With r2SCAN+rVV10, we obtain for the etch step (*N)2(*NH)Sn(NH2) + HF(g) → (*N)2(*NH)SnF + NH3(g) (HF replacing NH2; Sn in place of the reacting Si atom) on (0001) surface of β-Si3N4 terminated by NH2 (6.0 nm⁻²) and NH (6.0 nm⁻²) (periodic slab with a lateral area of 1.50 nm²) an equilibrium length of the product's new Sn-F bond of 1.94 Å.